Formula  Case  Method  Remark  Result
α-cristobalite SiO2(101) with 4.9 Si-H per nm²  etch step (*O)3SiH + HF(g) + NH3(g) → (*O)3SiF + H2(g) + NH3(g) (HF replacing H, with NH3 as the proton's relay), lateral cell size: 1.63 nm²  HSE06-D3(BJ)//r2SCAN+rVV10 with a CCSD(T) cluster correction  r2SCAN+rVV10 missed its lab check on barriers; a higher saddle may lie on the way; the saddle covers only a later part of the step; the saddle covers only part of the step  ΔE‡_rev (adsorbed products → TS) 1.74 eV
4H-carborundum  Fe substituting for Si (Fe_Si), 4H polytype, charge +1, spin 3/2, on the hexagonal site of Si, about C3v symmetry, nucleus: Fe with 4 C at 1.94 to 1.95 Å, part of the defect and with the most spin  DFT-HSE06  the ground state is unsure  Voronoi spin population of the atom 3.291 electrons; s contribution to the site's PAW-sphere spin magnetisation 0.024 electrons; p-projected spin magnetization within the atom's PAW sphere 0.038 electrons; d-projected spin magnetization within the atom's PAW sphere 3.120 electrons